Relaxed structures from a DFT study of interstitial H in amorphous Sn-Zn oxide (Sn:Zn = 1:1)

They can include metastable forms and reference structures, such as a clean host or a free molecule. Learned potentials proposed many of the starting structures, and made any amorphous part.

A periodic cell (HO93Sn31Zn31, charge +1), relaxed in r2SCAN:
156
Lattice="12.3916 0 0 0 12.3916 0 0 0 12.3916" pbc="T T T"
Zn 2.171 12.163 0.035
O 8.902 4.624 0.134
O 2.223 5.389 0.357
O 12.169 7.021 0.394
Zn 4.189 5.453 0.611
O 3.792 11.031 0.554
O 5.779 8.969 0.815
Sn 7.854 12.151 0.779
O 7.692 1.849 0.991
Sn 12.182 2.736 0.997
Zn 1.012 9.555 1.046
O 8.491 10.12 1.015
O 0.75 11.466 1.044
O 1.748 2.188 1.17
Zn 5.89 2.656 1.317
O 7.41 7.088 1.261
Zn 10.402 9.87 1.306
O 10.344 2.167 1.398
O 2.687 8.694 1.629
O 4.48 1.421 1.899
O 6.364 4.466 1.924
Sn 8.183 5.313 1.895
O 10.069 6.18 1.897
O 6.376 11.626 1.951
Zn 1.617 4.874 2.143
O 11.89 9.056 2.238
O 4.384 6.475 2.316
Sn 4.456 11.78 2.268
H 7.859 9.665 2.356
Zn 11.763 6.983 2.494
Sn 5.986 7.814 2.559
O 8.869 12.376 2.64
O 12.319 3.876 2.69
Sn 8.855 2.005 2.798
Zn 0.799 12.134 2.757
Sn 2.846 1.996 3.006
O 3.108 3.982 3.067
O 1.225 6.516 3.09
O 2.728 12.276 3.134
O 8.804 3.967 3.239
O 7.437 9.208 3.155
Zn 5.273 4.996 3.442
Sn 2.861 7.681 3.351
O 4.563 8.714 3.645
O 0.968 1.578 3.849
O 6.92 1.738 3.751
Zn 6.969 12.164 3.794
O 10.046 10.094 3.868
O 6.642 6.503 3.995
O 10.356 1.721 4.212
O 5.075 11.343 4.178
O 12.209 11.461 4.236
Sn 11.944 9.418 4.283
Zn 10.261 12.131 4.409
Sn 11.994 2.977 4.535
O 1.617 9.045 4.477
O 11.627 7.376 4.562
O 3.813 1.819 4.827
Sn 8.394 9.647 4.877
Zn 8.784 4.171 5.137
Zn 3.069 4.389 5.054
O 3.03 6.489 5.058
O 5.067 4.152 5.157
Zn 0.866 6.258 5.152
Zn 5.056 9.686 5.208
O 7.976 11.511 5.322
Zn 3.755 12.3 5.291
Sn 5.809 2.297 5.36
O 1.082 4.217 5.424
Zn 0.852 0.25 5.473
O 10.727 4.22 5.585
O 8.657 5.997 5.817
O 6.757 8.846 5.754
Zn 10.321 6.968 5.869
Sn 6.916 6.865 6.039
O 7.625 2.968 6.089
O 2.225 11.518 6.148
O 5.542 0.457 6.315
O 12.373 1.788 6.333
O 9.536 8.793 6.264
O 12.125 9.58 6.398
Sn 1.763 9.571 6.493
O 3.797 9.063 6.593
O 10.646 11.871 6.571
O 5.285 6.192 6.884
O 1.432 7.464 7.019
Sn 3.4 6.916 7.06
Zn 7.031 11.743 7.062
Zn 1.388 3.177 7.19
O 2.904 4.904 7.402
Sn 10.481 10.097 7.544
O 9.741 2.371 7.599
Sn 10.629 4.225 7.594
Zn 4.81 4.401 7.558
O 11.023 6.229 7.609
O 5.628 2.726 7.661
Sn 11.117 0.984 7.759
Zn 4.528 1.096 7.861
O 2.717 1.92 7.932
O 7.441 7.289 8.048
Sn 7.683 2.62 8.074
O 8.566 10.739 8.111
O 6.035 10.234 8.22
O 8.712 4.587 8.356
O 7.42 0.669 8.525
O 12.284 3.668 8.476
O 2.125 9.809 8.475
Zn 9.26 6.612 8.564
Zn 0.269 6.846 8.569
Sn 4.115 9.908 8.699
O 4.186 7.753 8.835
O 9.708 8.496 8.86
Sn 7.601 9.107 8.874
O 3.898 12.036 8.995
O 0.2 0.799 9.065
O 11.522 10.396 9.283
Zn 2.573 4.421 9.43
O 10.161 0.234 9.45
Sn 2.185 0.905 9.594
O 4.527 4.888 9.567
O 1.514 5.975 9.812
O 7.252 2.935 10.048
Sn 8.3 12.038 10.026
Sn 5.37 6.681 10.093
Zn 1.073 9.688 10.05
O 12.274 7.973 10.18
O 1.836 2.886 10.396
Zn 12.081 3.178 10.407
O 9.988 5.909 10.364
O 9.989 3.038 10.453
Sn 8.565 4.452 10.491
O 6.708 8.191 10.509
Sn 10.581 8.996 10.605
O 8.469 10.014 10.615
O 4.409 9.966 10.67
O 1.29 11.626 10.68
Zn 5.659 3.769 10.754
O 6.826 5.484 10.797
Sn 11.672 12.127 10.78
Zn 4.801 11.908 11.043
O 3.369 0.886 11.313
O 6.718 12.078 11.363
Sn 1.351 6.782 11.591
O 1.926 8.76 11.636
O 12.007 1.499 11.709
O 4.245 7.047 11.725
O 9.292 0.131 11.791
O 11.207 10.413 11.9
Zn 9.553 2.075 12.024
Zn 2.94 2.735 12.048
O 9.594 7.958 12.048
O 11.913 4.303 12.136
Sn 10.568 5.902 12.323
Sn 7.654 8.648 12.255
O 4.634 3.622 12.35
Sn 3.894 9.005 12.363

A periodic cell (HO93Sn31Zn31, charge +1), relaxed in HSE06:
156
Lattice="12.3916 0 0 0 12.3916 0 0 0 12.3916" pbc="T T T"
Zn 2.177 12.105 0.017
O 8.899 4.634 0.117
O 2.22 5.42 0.371
O 12.161 7.01 0.376
Zn 4.185 5.458 0.615
O 3.798 11.008 0.581
O 5.784 8.944 0.816
Sn 7.839 12.167 0.782
O 7.668 1.842 1.023
Sn 12.176 2.74 1.01
O 8.475 10.13 1.003
O 0.762 11.433 1.046
Zn 1.023 9.53 1.082
O 1.73 2.205 1.183
Zn 10.399 9.85 1.249
Zn 5.881 2.67 1.316
O 7.429 7.093 1.277
O 10.338 2.186 1.395
O 2.698 8.664 1.626
O 4.462 1.433 1.9
O 6.372 4.482 1.928
Sn 8.189 5.303 1.87
O 10.069 6.162 1.876
O 6.368 11.638 1.95
Zn 1.613 4.872 2.154
O 11.868 9.051 2.243
O 4.395 6.473 2.328
Sn 4.458 11.803 2.267
H 7.855 9.664 2.366
Zn 11.752 6.986 2.498
Sn 5.994 7.81 2.564
O 8.865 12.389 2.633
O 12.313 3.86 2.703
Sn 8.848 2.011 2.786
Zn 0.814 12.128 2.751
Sn 2.837 1.997 3.017
O 3.089 3.97 3.079
O 1.229 6.523 3.091
O 2.733 12.291 3.122
O 8.783 3.968 3.229
O 7.449 9.203 3.16
Sn 2.869 7.671 3.352
Zn 5.308 5.013 3.467
O 4.563 8.702 3.636
O 6.931 1.742 3.78
Zn 6.963 12.173 3.796
O 0.968 1.577 3.86
O 10.048 10.091 3.898
O 6.632 6.527 4.016
O 10.361 1.727 4.185
O 5.06 11.342 4.166
O 12.204 11.447 4.214
Sn 11.94 9.413 4.286
Zn 10.263 12.131 4.363
Sn 11.992 2.967 4.541
O 1.608 9.028 4.479
O 11.623 7.379 4.564
O 3.825 1.816 4.817
Sn 8.395 9.652 4.882
Zn 8.777 4.174 5.134
Zn 3.067 4.391 5.056
Zn 0.874 6.261 5.146
O 3.024 6.493 5.06
O 5.067 4.136 5.163
Zn 5.054 9.674 5.195
O 7.96 11.5 5.32
Zn 3.747 12.303 5.277
Sn 5.812 2.294 5.369
O 1.073 4.203 5.43
Zn 0.825 0.227 5.474
O 10.72 4.191 5.597
O 6.765 8.85 5.746
O 8.646 6.004 5.817
Zn 10.317 6.971 5.876
Sn 6.922 6.885 6.046
O 7.618 2.973 6.108
O 2.217 11.499 6.127
O 5.543 0.469 6.319
O 12.351 1.771 6.337
O 9.537 8.8 6.263
O 12.13 9.584 6.391
Sn 1.765 9.562 6.489
O 3.793 9.056 6.591
O 10.658 11.87 6.587
O 5.29 6.207 6.861
O 1.451 7.471 7.032
Sn 3.411 6.923 7.056
Zn 7.038 11.751 7.069
Zn 1.364 3.152 7.189
O 2.917 4.926 7.406
Sn 10.477 10.098 7.534
O 9.739 2.366 7.62
Sn 10.625 4.217 7.595
Zn 4.823 4.417 7.554
O 11.02 6.214 7.612
O 5.634 2.733 7.68
Sn 11.104 0.978 7.769
Zn 4.522 1.102 7.863
O 2.705 1.906 7.939
O 7.444 7.313 8.043
Sn 7.684 2.616 8.079
O 8.566 10.73 8.103
O 6.031 10.224 8.236
O 8.73 4.585 8.359
O 7.441 0.67 8.538
O 12.276 3.673 8.47
O 2.142 9.805 8.466
Zn 9.258 6.614 8.563
Zn 0.269 6.846 8.574
Sn 4.119 9.9 8.706
O 4.211 7.753 8.827
O 9.702 8.503 8.863
Sn 7.605 9.116 8.88
O 3.895 12.032 8.998
O 0.192 0.816 9.07
O 11.512 10.398 9.259
Zn 2.581 4.444 9.436
O 10.159 0.229 9.465
Sn 2.183 0.906 9.596
O 4.535 4.916 9.566
O 1.488 5.969 9.843
O 7.267 2.953 10.037
Zn 1.083 9.679 10.042
Sn 8.298 12.035 10.037
Sn 5.379 6.696 10.101
O 12.272 7.997 10.177
O 1.85 2.879 10.393
O 10.007 3.066 10.443
Zn 12.1 3.181 10.407
O 9.974 5.925 10.384
Sn 8.574 4.455 10.484
O 6.724 8.193 10.518
Sn 10.581 9.005 10.586
O 8.459 10.029 10.601
Zn 5.666 3.791 10.741
O 4.389 9.959 10.677
O 1.282 11.628 10.656
O 6.84 5.494 10.763
Sn 11.682 12.125 10.755
Zn 4.805 11.902 11.018
O 3.352 0.864 11.309
O 6.715 12.087 11.362
Sn 1.351 6.789 11.604
O 1.94 8.743 11.639
O 11.97 1.482 11.724
O 4.266 7.054 11.725
O 9.259 0.136 11.796
O 11.191 10.436 11.86
Zn 9.641 2.043 11.988
O 9.603 7.998 12.047
Zn 2.947 2.705 12.059
O 11.909 4.292 12.152
O 4.635 3.625 12.337
Sn 10.574 5.889 12.318
Sn 7.659 8.65 12.263
Sn 3.903 8.996 12.373

A periodic cell (HO93Sn31Zn31, charge +1), relaxed in r2SCAN:
156
Lattice="12.3916 0 0 0 12.3916 0 0 0 12.3916" pbc="T T T"
Sn 3.888 9.005 0.005
Zn 2.196 12.149 0.021
O 8.928 4.517 0.068
O 2.241 5.364 0.366
O 12.193 7.007 0.378
Zn 4.212 5.457 0.637
O 3.807 11.024 0.567
O 5.773 8.929 0.842
O 8.568 10.149 0.828
Sn 7.88 12.094 0.754
O 7.7 1.837 1.02
Sn 12.19 2.723 0.985
Zn 0.899 9.563 0.967
O 0.778 11.491 1.04
O 1.769 2.215 1.176
O 7.366 6.982 1.23
Zn 5.89 2.633 1.335
O 10.37 2.147 1.442
O 2.621 8.678 1.61
Sn 8.2 5.243 1.84
O 10.075 6.133 1.828
Zn 10.164 9.899 1.796
O 4.485 1.403 1.896
O 6.387 11.623 1.929
O 6.38 4.417 1.965
Zn 1.634 4.853 2.151
O 11.861 9.041 2.249
O 4.415 6.48 2.326
Sn 4.474 11.759 2.28
Zn 11.772 6.968 2.465
Sn 6.059 7.828 2.629
O 8.91 12.33 2.6
O 12.324 3.867 2.68
Sn 8.877 1.952 2.848
Zn 0.815 12.099 2.766
Sn 2.858 1.98 3.005
O 3.127 3.967 3.077
O 1.236 6.502 3.083
O 7.587 9.005 3.115
O 8.835 3.938 3.223
O 2.746 12.259 3.151
Sn 2.878 7.672 3.326
Zn 5.28 5.001 3.47
O 4.554 8.733 3.63
O 0.982 1.572 3.845
O 6.952 1.68 3.753
O 10.084 10.09 3.849
Zn 7.012 12.09 3.759
O 6.58 6.456 4.083
O 5.109 11.324 4.182
O 10.37 1.688 4.25
Sn 11.99 9.396 4.293
O 12.235 11.446 4.256
Sn 12.007 2.971 4.525
O 11.637 7.354 4.547
O 1.639 9.027 4.494
Zn 10.266 12.101 4.498
O 3.84 1.785 4.816
Sn 8.358 9.576 4.788
Zn 3.07 4.392 5.049
Zn 8.775 4.21 5.112
Zn 0.878 6.255 5.14
O 3.032 6.483 5.058
O 5.062 4.121 5.187
Zn 5.061 9.659 5.214
Sn 5.823 2.268 5.335
O 8.042 11.469 5.281
Zn 3.782 12.27 5.287
O 1.086 4.213 5.425
Zn 0.9 0.255 5.457
O 10.726 4.204 5.572
Zn 10.321 6.983 5.85
O 6.744 8.864 5.839
O 8.662 6.002 5.858
O 7.648 2.953 6.055
Sn 6.915 6.881 6.076
O 9.538 8.8 6.209
O 2.248 11.513 6.157
O 5.583 0.442 6.312
O 0.011 1.792 6.321
O 12.131 9.566 6.401
Sn 1.772 9.57 6.509
O 3.8 9.057 6.607
O 10.649 11.872 6.567
O 5.284 6.195 6.914
O 1.438 7.466 7.037
Zn 7.078 11.721 7.026
Sn 3.403 6.921 7.058
Zn 1.419 3.182 7.198
O 2.902 4.903 7.411
Zn 4.814 4.393 7.52
Sn 10.464 10.079 7.519
Sn 10.655 4.246 7.573
O 11.04 6.239 7.593
Sn 11.166 0.977 7.731
O 9.78 2.389 7.676
O 5.637 2.722 7.662
Zn 4.551 1.077 7.845
O 2.735 1.893 7.906
Sn 7.672 2.623 8.032
O 7.446 7.277 8.098
O 8.57 10.755 8.083
O 8.708 4.573 8.347
O 6.041 10.245 8.257
O 7.441 0.68 8.504
O 12.29 3.664 8.487
Zn 9.297 6.64 8.547
O 2.124 9.821 8.486
Zn 0.263 6.901 8.594
Sn 4.119 9.906 8.718
O 4.173 7.759 8.846
O 9.722 8.512 8.85
Sn 7.61 9.12 8.891
O 3.918 12.031 8.992
O 0.228 0.828 9.063
O 11.469 10.481 9.249
Zn 2.618 4.48 9.426
O 10.163 0.396 9.47
Sn 2.223 0.881 9.579
O 4.561 4.914 9.554
O 1.473 5.969 9.841
H 9.871 2.183 9.925
O 7.27 2.95 10.037
Zn 1.036 9.707 10.045
Sn 8.312 12.05 10.012
Sn 5.37 6.72 10.106
O 12.232 8.032 10.169
O 10.046 5.788 10.299
O 1.938 2.905 10.371
Zn 12.312 3.212 10.418
Sn 8.501 4.509 10.444
O 9.97 2.959 10.509
O 6.717 8.218 10.547
Sn 10.546 9.085 10.635
O 8.511 10.052 10.566
Zn 5.644 3.772 10.744
O 4.401 9.958 10.69
O 1.313 11.64 10.66
O 6.806 5.509 10.842
Sn 11.685 12.158 10.793
Zn 4.82 11.889 11.056
O 3.394 0.878 11.31
O 6.729 12.084 11.346
Sn 1.415 6.796 11.618
O 1.921 8.778 11.62
O 12.099 1.537 11.679
O 4.194 7.043 11.716
O 9.281 0.228 11.764
O 9.541 7.855 11.922
O 11.275 10.462 11.888
Zn 2.978 2.716 12.063
O 11.897 4.276 12.098
Zn 9.342 2.181 12.21
Sn 10.592 5.915 12.263
Sn 7.652 8.6 12.335
O 4.661 3.624 12.359

A periodic cell (HO93Sn31Zn31, charge +1), relaxed in HSE06:
156
Lattice="12.3916 0 0 0 12.3916 0 0 0 12.3916" pbc="T T T"
Sn 3.897 8.996 0.016
Zn 2.199 12.096 0.003
O 8.917 4.528 0.056
O 2.234 5.403 0.376
O 12.177 6.999 0.368
Zn 4.202 5.469 0.637
O 3.815 11.004 0.588
Sn 7.868 12.097 0.745
O 5.781 8.902 0.847
O 8.55 10.146 0.812
O 7.697 1.835 1.029
Sn 12.18 2.729 0.983
Zn 0.91 9.54 1.01
O 0.792 11.459 1.047
O 1.751 2.24 1.188
Zn 5.887 2.646 1.326
O 7.39 6.984 1.254
O 10.369 2.155 1.44
O 2.639 8.661 1.616
Sn 8.207 5.229 1.827
O 10.07 6.118 1.81
O 4.472 1.418 1.894
Zn 10.109 9.902 1.854
O 6.378 11.642 1.917
O 6.393 4.424 1.971
Zn 1.626 4.849 2.157
O 4.426 6.478 2.338
O 11.837 9.037 2.265
Sn 4.475 11.786 2.273
Zn 11.762 6.973 2.467
Sn 6.071 7.827 2.638
O 8.903 12.33 2.577
O 12.317 3.846 2.689
Sn 8.878 1.945 2.837
Zn 0.826 12.098 2.763
Sn 2.851 1.984 3.009
O 3.107 3.958 3.09
O 1.241 6.508 3.081
O 7.595 9.002 3.135
O 2.752 12.278 3.136
O 8.823 3.928 3.213
Sn 2.889 7.66 3.329
Zn 5.309 5.015 3.487
O 4.561 8.709 3.633
O 6.971 1.679 3.772
Zn 7.01 12.092 3.75
O 0.987 1.571 3.858
O 10.085 10.087 3.877
O 6.58 6.478 4.099
O 10.373 1.685 4.228
O 5.098 11.318 4.162
O 12.235 11.43 4.243
Sn 11.995 9.388 4.301
Sn 12.007 2.958 4.528
O 1.636 9.008 4.501
Zn 10.275 12.104 4.513
O 11.637 7.354 4.553
O 3.859 1.781 4.798
Sn 8.358 9.578 4.802
Zn 8.771 4.205 5.108
Zn 3.071 4.393 5.052
Zn 0.887 6.253 5.129
O 3.023 6.485 5.063
O 5.067 4.103 5.186
Zn 5.059 9.648 5.207
Sn 5.83 2.263 5.335
O 8.036 11.463 5.271
Zn 3.778 12.272 5.263
O 1.077 4.197 5.431
Zn 0.884 0.234 5.459
O 10.721 4.172 5.584
O 6.751 8.864 5.836
O 8.652 6.002 5.856
Zn 10.318 6.978 5.855
O 7.641 2.952 6.072
Sn 6.922 6.894 6.084
O 2.249 11.493 6.136
O 9.547 8.801 6.204
O 5.588 0.454 6.311
O 12.382 1.773 6.323
O 12.138 9.572 6.394
Sn 1.778 9.562 6.509
O 3.797 9.049 6.606
O 10.656 11.873 6.579
O 5.288 6.207 6.891
Zn 7.089 11.731 7.027
Sn 3.413 6.926 7.056
O 1.458 7.476 7.055
Zn 1.394 3.158 7.201
O 2.914 4.922 7.414
Zn 4.825 4.406 7.518
Sn 10.463 10.078 7.511
Sn 10.647 4.237 7.573
O 11.036 6.222 7.596
Sn 11.157 0.974 7.742
O 9.777 2.382 7.694
O 5.642 2.728 7.677
Zn 4.545 1.081 7.84
O 2.723 1.878 7.91
Sn 7.669 2.62 8.037
O 7.453 7.299 8.093
O 8.569 10.74 8.056
O 8.722 4.565 8.35
O 6.036 10.233 8.271
O 7.468 0.683 8.514
O 12.272 3.658 8.486
O 2.142 9.818 8.481
Zn 9.299 6.646 8.553
Zn 0.261 6.906 8.601
Sn 4.122 9.899 8.727
O 4.201 7.762 8.837
O 9.72 8.52 8.851
Sn 7.617 9.131 8.891
O 3.917 12.028 8.995
O 0.226 0.84 9.061
O 11.471 10.479 9.215
Zn 2.625 4.507 9.433
O 10.168 0.384 9.477
Sn 2.225 0.882 9.581
O 4.567 4.948 9.553
H 9.858 2.206 9.912
O 1.452 5.971 9.867
O 7.269 2.969 10.024
Zn 1.042 9.705 10.041
Sn 8.316 12.055 10.021
Sn 5.38 6.74 10.111
O 12.224 8.053 10.173
O 10.032 5.79 10.311
O 1.954 2.904 10.363
Zn 12.328 3.209 10.422
Sn 8.502 4.51 10.437
O 9.953 2.964 10.512
O 8.519 10.077 10.538
O 6.737 8.227 10.553
Sn 10.541 9.108 10.619
O 1.311 11.648 10.636
Zn 5.643 3.8 10.733
O 4.383 9.95 10.698
O 6.819 5.525 10.81
Sn 11.698 12.169 10.766
Zn 4.824 11.883 11.031
O 3.381 0.862 11.307
O 6.728 12.089 11.339
Sn 1.396 6.805 11.627
O 1.931 8.76 11.631
O 12.091 1.531 11.684
O 4.226 7.055 11.719
O 9.251 0.236 11.764
O 11.263 10.501 11.835
O 9.54 7.874 11.903
Zn 2.983 2.69 12.071
O 11.883 4.273 12.105
Zn 9.343 2.173 12.21
O 4.66 3.632 12.348
Sn 10.583 5.916 12.256
Sn 7.655 8.581 12.345

A periodic cell (HO93Sn31Zn31, charge +1), relaxed in r2SCAN:
156
Lattice="12.3916 0 0 0 12.3916 0 0 0 12.3916" pbc="T T T"
Sn 3.899 8.983 0.016
O 8.964 4.634 0.112
O 2.272 5.351 0.367
O 12.248 7.08 0.426
O 3.755 10.994 0.597
H 12.302 11.144 0.569
Zn 4.251 5.453 0.651
Sn 7.887 12.123 0.74
O 8.541 10.164 0.816
O 5.779 8.959 0.868
O 7.725 1.838 0.987
Sn 12.198 2.781 0.953
O 1.739 2.134 1.143
Zn 0.846 9.125 1.072
O 0.762 11.235 1.082
O 7.37 7.008 1.211
Zn 5.919 2.635 1.313
O 10.386 2.152 1.38
O 2.65 8.623 1.647
O 4.505 1.41 1.883
Sn 8.207 5.277 1.859
O 10.073 6.215 1.878
O 6.4 11.611 1.932
O 6.392 4.429 1.951
Zn 9.821 9.647 2.089
Zn 1.637 4.892 2.153
O 4.444 6.484 2.346
O 11.723 8.985 2.319
Sn 4.485 11.774 2.266
Zn 11.739 6.896 2.606
Sn 6.114 7.846 2.638
O 8.905 12.344 2.61
O 12.333 3.896 2.669
Sn 8.889 1.979 2.779
Zn 0.803 12.129 2.765
Sn 2.857 1.981 2.969
O 3.114 3.964 3.042
O 2.704 12.268 3.019
O 1.247 6.517 3.123
O 7.785 8.905 3.138
O 8.86 3.953 3.21
Sn 2.927 7.651 3.373
Zn 5.308 5.002 3.465
O 4.606 8.739 3.636
O 6.957 1.715 3.747
Zn 7.015 12.136 3.749
O 0.972 1.573 3.814
O 10.073 10.125 3.994
O 6.605 6.455 4.077
O 10.379 1.715 4.201
O 5.071 11.346 4.175
O 12.244 11.443 4.233
Sn 11.999 9.397 4.327
Sn 12.012 2.989 4.513
O 1.655 9.029 4.507
Zn 10.287 12.141 4.474
O 11.655 7.353 4.627
O 3.829 1.779 4.776
Sn 8.329 9.589 4.886
Zn 3.074 4.381 5.023
Zn 8.794 4.183 5.107
O 3.056 6.483 5.09
O 5.041 4.126 5.166
Zn 0.896 6.262 5.202
Zn 5.032 9.691 5.228
Sn 5.819 2.286 5.333
O 7.945 11.473 5.302
Zn 3.791 12.297 5.332
O 1.108 4.215 5.414
Zn 0.889 0.256 5.457
O 10.749 4.238 5.557
O 8.663 5.987 5.843
O 6.7 8.834 5.827
Zn 10.304 6.984 5.893
O 7.609 3.007 6.068
Sn 6.917 6.85 6.089
O 2.244 11.517 6.144
O 5.541 0.466 6.317
O 0.011 1.798 6.289
O 9.518 8.79 6.274
O 12.138 9.588 6.415
Sn 1.778 9.575 6.53
O 10.651 11.891 6.533
O 3.801 9.062 6.626
O 5.29 6.172 6.939
Zn 7.028 11.739 7.044
Sn 3.41 6.913 7.097
O 1.445 7.472 7.053
Zn 1.413 3.195 7.191
O 2.893 4.908 7.438
O 9.737 2.408 7.528
Sn 10.463 10.114 7.524
Sn 10.63 4.259 7.569
Zn 4.794 4.383 7.572
O 11.035 6.251 7.619
Sn 11.121 1.031 7.691
O 5.641 2.732 7.676
Zn 4.571 1.105 7.893
O 2.746 1.932 7.927
Sn 7.692 2.651 8.055
O 7.457 7.291 8.094
O 8.555 10.758 8.054
O 6.039 10.253 8.266
O 12.273 3.642 8.442
O 8.722 4.603 8.353
O 7.405 0.696 8.488
O 2.13 9.826 8.511
Zn 9.298 6.657 8.613
Zn 0.236 6.923 8.609
Sn 4.124 9.904 8.737
O 4.193 7.757 8.868
O 9.732 8.54 8.879
Sn 7.626 9.13 8.882
O 0.228 0.805 8.982
O 3.918 12.046 9.005
O 11.513 10.466 9.229
O 10.135 0.313 9.356
Zn 2.589 4.441 9.442
Sn 2.211 0.93 9.595
O 4.541 4.903 9.592
O 1.47 5.969 9.811
O 7.284 2.943 10.045
Sn 8.289 12.085 9.989
Sn 5.406 6.693 10.107
Zn 1.06 9.705 10.088
O 12.234 8.05 10.206
O 10.05 5.891 10.339
O 1.857 2.9 10.397
O 10.024 3.043 10.439
Zn 12.088 3.232 10.39
Sn 8.604 4.458 10.478
O 6.72 8.231 10.536
O 8.514 10.08 10.559
Sn 11.667 12.213 10.621
Sn 10.556 9.138 10.653
O 4.386 9.974 10.712
O 1.307 11.677 10.67
Zn 5.69 3.778 10.757
O 6.866 5.495 10.793
Zn 4.82 11.92 11.013
O 3.389 0.884 11.325
O 6.717 12.095 11.341
Sn 1.409 6.735 11.6
O 1.939 8.724 11.646
O 9.281 0.191 11.722
O 12.048 1.519 11.672
O 4.257 7.036 11.735
O 11.331 10.593 11.828
Zn 9.552 2.101 12.018
O 9.58 7.943 11.985
Zn 2.971 2.729 12.054
O 11.948 4.377 12.121
Sn 10.593 6.001 12.3
Sn 7.64 8.627 12.304
O 4.667 3.62 12.356
Zn 2.201 12.07 12.389

A periodic cell (HO93Sn31Zn31, charge +1), relaxed in HSE06:
156
Lattice="12.3916 0 0 0 12.3916 0 0 0 12.3916" pbc="T T T"
Sn 3.909 8.972 0.025
O 8.953 4.645 0.096
O 2.265 5.39 0.38
O 12.23 7.074 0.412
H 12.299 11.131 0.548
O 3.756 10.963 0.627
Zn 4.24 5.461 0.651
Sn 7.873 12.129 0.732
O 8.52 10.163 0.806
O 5.785 8.927 0.874
O 7.718 1.835 1
Sn 12.188 2.789 0.958
Zn 0.862 9.123 1.101
O 0.751 11.219 1.068
O 1.724 2.183 1.16
O 7.395 7.01 1.242
Zn 5.914 2.648 1.309
O 10.384 2.163 1.384
O 2.663 8.596 1.646
Sn 8.215 5.26 1.845
O 4.489 1.426 1.885
O 10.073 6.192 1.861
O 6.384 11.632 1.913
O 6.404 4.437 1.959
Zn 9.811 9.681 2.096
Zn 1.628 4.884 2.162
O 11.722 8.986 2.333
Sn 4.481 11.801 2.26
O 4.452 6.478 2.359
Zn 11.729 6.906 2.605
O 8.896 12.345 2.586
O 12.321 3.878 2.683
Sn 6.119 7.842 2.65
Sn 8.888 1.971 2.773
Zn 0.801 12.121 2.756
Sn 2.844 1.985 2.974
O 2.697 12.287 2.988
O 3.095 3.956 3.061
O 1.25 6.52 3.122
O 8.843 3.941 3.204
O 7.767 8.924 3.155
Sn 2.933 7.635 3.372
Zn 5.336 5.014 3.485
O 4.604 8.714 3.639
Zn 7.013 12.132 3.734
O 0.971 1.57 3.826
O 6.97 1.71 3.763
O 10.075 10.122 4
O 6.602 6.479 4.098
O 10.38 1.708 4.185
O 5.055 11.339 4.153
O 12.243 11.427 4.22
Sn 11.999 9.389 4.336
Sn 12.009 2.976 4.518
O 1.647 9.011 4.514
Zn 10.293 12.139 4.489
O 11.653 7.354 4.628
O 3.842 1.772 4.76
Sn 8.335 9.591 4.892
Zn 3.074 4.38 5.03
Zn 8.784 4.181 5.108
O 3.047 6.483 5.093
O 5.047 4.105 5.168
Zn 0.905 6.261 5.192
Zn 5.034 9.676 5.218
Sn 5.825 2.277 5.332
O 7.941 11.464 5.287
Zn 3.792 12.297 5.317
O 1.099 4.199 5.423
Zn 0.876 0.239 5.457
O 10.74 4.207 5.569
O 8.651 5.99 5.846
O 6.713 8.84 5.827
Zn 10.303 6.975 5.897
O 7.605 2.993 6.081
Sn 6.924 6.87 6.099
O 2.246 11.497 6.122
O 5.545 0.475 6.315
O 12.381 1.781 6.293
O 9.534 8.793 6.261
O 12.147 9.595 6.412
Sn 1.786 9.566 6.527
O 10.657 11.887 6.548
O 3.801 9.054 6.626
O 5.293 6.188 6.915
Zn 7.042 11.747 7.043
Sn 3.419 6.918 7.094
O 1.465 7.482 7.069
Zn 1.389 3.172 7.195
O 2.907 4.926 7.443
Sn 10.463 10.109 7.52
O 9.737 2.401 7.552
Sn 10.626 4.249 7.57
Zn 4.81 4.399 7.57
O 11.032 6.234 7.62
Sn 11.112 1.024 7.701
O 5.647 2.738 7.693
Zn 4.562 1.113 7.887
O 2.729 1.908 7.926
O 8.556 10.742 8.026
Sn 7.691 2.646 8.058
O 7.461 7.315 8.093
O 6.037 10.243 8.284
O 12.261 3.647 8.445
O 8.735 4.595 8.352
O 7.431 0.696 8.497
O 2.149 9.824 8.502
Zn 9.301 6.661 8.614
Zn 0.234 6.923 8.616
Sn 4.13 9.896 8.746
O 4.221 7.76 8.859
O 9.731 8.547 8.878
Sn 7.634 9.143 8.887
O 0.22 0.823 8.989
O 3.921 12.044 9.009
O 11.504 10.472 9.212
O 10.138 0.308 9.368
Zn 2.598 4.47 9.45
Sn 2.209 0.934 9.599
O 4.552 4.937 9.588
O 1.452 5.974 9.841
O 7.289 2.962 10.032
Sn 8.297 12.091 9.998
Sn 5.42 6.713 10.111
Zn 1.062 9.7 10.072
O 12.225 8.076 10.205
O 10.04 5.893 10.348
O 1.882 2.896 10.387
O 10.02 3.054 10.449
Zn 12.086 3.227 10.395
Sn 8.609 4.461 10.467
O 6.743 8.243 10.548
O 8.53 10.107 10.531
Sn 10.55 9.158 10.641
O 1.301 11.679 10.644
Sn 11.675 12.223 10.612
Zn 5.694 3.807 10.744
O 4.367 9.969 10.72
O 6.881 5.512 10.763
Zn 4.83 11.919 10.974
O 3.373 0.859 11.325
O 6.72 12.103 11.33
Sn 1.396 6.748 11.615
O 9.258 0.201 11.728
O 12.044 1.515 11.681
O 4.286 7.046 11.736
O 1.948 8.711 11.654
O 11.322 10.616 11.801
Zn 9.553 2.101 12.023
O 9.577 7.958 11.967
Zn 2.978 2.701 12.062
O 11.933 4.374 12.133
O 4.668 3.625 12.344
Sn 10.586 6 12.292
Sn 7.644 8.606 12.324
Zn 2.212 11.999 12.361
